crystal; space group; method; remark; result
Y3RuAl3Si2; P-62m; r²SCAN; -; "bare Drude plasma energy 2.11 eV; smallest eigenvalue of the unscreened plasma frequency tensor 1.88 eV; ħω of the lowest plasmon 15.32 eV; absorptance averaged over the solar spectrum in the opaque limit 51 %; VLT (10 nm film) 24 %; spectral width of the hyperbolic regime 0.00 eV"
Sr2La4P3O2; I4/mmm, #139; r2SCAN+rVV10; -; average interband contribution to Im(ε) in the 800–2500 nm range 9.8
CsRb2HfBr8; P2/m, #10; r2SCAN+rVV10; -; "interband part of Im ε(ω) at a photon energy of 0.5 eV 0.00; interband part of Im ε(ω) at a photon energy of 0.75 eV 0.00; interband part of Im ε(ω) at a photon energy of 1 eV 0.00; interband part of Im ε(ω) at a photon energy of 1.25 eV 0.00; interband part of Im ε(ω) at a photon energy of 1.5 eV 0.01; interband part of Im ε(ω) at a photon energy of 2 eV 0.01"
Mg2Pt3Al2; R-3m, #166; r²SCAN; -; "spectral width of the hyperbolic regime 0.00 eV; average interband contribution to Im(ε) in the 800–2500 nm range 20"
Pd3AuZn4; P4/mmm, #123; r²SCAN; -; "plasma energy ħω_p 6.75 eV; root-mean-square Fermi velocity 9.95 ×10⁵ m/s; ρλ 11.6 ×10⁻¹⁶ Ω m²; min. plasma freq. 6.29 eV; highest plasma frequency ωp in any direction 7.59 eV; resistivity scaling figure of merit ρλ for the best axis 10.5 ×10⁻¹⁶ Ω m²"
Ir4Zn3Ga; I4/mmm, #139; r²SCAN; -; "bare Drude plasma energy 7.42 eV; smallest eigenvalue of the unscreened plasma frequency tensor 7.35 eV; ħω of the lowest plasmon 20.09 eV; absorptance averaged over the solar spectrum in the opaque limit 35 %; VLT (10 nm film) 38 %; spectral width of the hyperbolic regime 0.00 eV"
SrZn2In2; I4/mmm; r²SCAN; -; "ε′(633 nm) -3.0; imaginary part of the dielectric constant at a wavelength of 633 nm 24"
NbFeNi4; F-43m; r²SCAN; -; "μ_0M_s 0.57 T; spin polarisation at the Fermi level -64 %"
C14H18Br2N2Pd; P-1, #2; r2SCAN+rVV10; -; "stiffness coefficient c44 11.1 GPa; stiffness coefficient c55 8.1 GPa; stiffness coefficient c66 8.5 GPa; stiffness coefficient c14 -0.6 GPa; stiffness coefficient c15 -1.1 GPa; stiffness coefficient c16 -0.2 GPa"
Sr3LaPd8; R3m, #160; r²SCAN; metallic, and in good metals electrons carry most of the heat; "B/G 2.99; P-wave velocity VP 4.00 km/s; sound velocity vT (shear mode) 1.92 km/s; Debye sound velocity vD 2.16 km/s; TD 237 K; minimum phonon thermal conductivity 0.59 W/(m K)"
LaRu2SiAs; I4mm, #107; r²SCAN; -; "Vzz(La) -11.7 ×10²¹ V/m²; (Vxx − Vyy)/Vzz at the La site 0.00; La quadrupolar coupling magnitude 58.1 MHz; highest La NQR frequency 12.5 MHz; Vzz(Ru) -2.57 ×10²¹ V/m²; (Vxx − Vyy)/Vzz at the Ru site 0.44"
ordered Ga0.3Al0.7; C2/m, #12; r²SCAN; -; "spectral width of the hyperbolic regime 0.00 eV; average interband contribution to Im(ε) in the 800–2500 nm range 57"
Pd8Ga2P; C2/m, #12; r²SCAN; -; "L* 79; a* value 1; CIELAB yellow-blue coordinate b* 5; colour coordinate C* (CIELAB) 5"
ThMgIr2H6; R-3m, #166; r²SCAN; -; "1s orbital population per H atom (occupied states) 1.2; occupied H 1s band centre relative to the VBM -6.02 eV"
NaGd(SeO4)2; P-1; HSE; -; calculated bandgap 5.74 eV
SrCu4Al2; I4/mcm; r²SCAN; -; density of states at the Fermi level 0.42 per eV per atom